DFT results

A Zn atom (bonded to 4 O at 1.88 to 2.14 Å) in Ga-Zn-O in the amorphous phase (Ga:Zn at. ratio 1:5) (no defects, quench #3) was studied in HSE06 on r²SCAN geometries (remark: such values missed their lab check; a learned potential made the glass), where its quadrupole coupling C_Q of ⁶⁷Zn equals 28.0 MHz.

Within r2SCAN, a Zn atom (bonded to 4 O at 1.88 to 2.17 Å) (the higher in coupling of 2 such) in In-Zn-O in the amorphous phase (In:Zn at. ratio 1:5) (no defects, quench #4) (remark: such values missed their lab check; a learned potential made the glass) is found to have a quadrupole coupling C_Q of ⁶⁷Zn of 41.3 MHz and a field-gradient asymmetry η of 0.59.

A Zn atom (bonded to 5 O; to 4 O without the defect; 2.68 Å from the defect) at an O vacancy holding two H (charge +2; as one H on metal and a hydroxyl; the missing O was bonded to 2 In and 2 Zn; nearest metals Zn at 1.9 Å, In at 2.4 Å, Zn at 2.7 Å, In at 2.7 Å and Zn at 3.1 Å) in amorphous In-Zn oxide (In:Zn = 1:2) was studied in HSE06 on r²SCAN geometries (remark: such values missed their lab check; a learned potential made the glass; the sign means little, as η is near 1), where its quadrupole coupling C_Q of ⁶⁷Zn equals -23.6 MHz.

Within HSE06 on r²SCAN geometries, a Zn atom (bonded to 4 O at 1.93 to 2.07 Å) in Ga-Zn-O in the amorphous phase (Ga:Zn at. ratio 1:1) (no defects, quench #8) (remark: such values missed their lab check; a learned potential made the glass) is found to have a quadrupole coupling C_Q of ⁶⁷Zn of 15.6 MHz.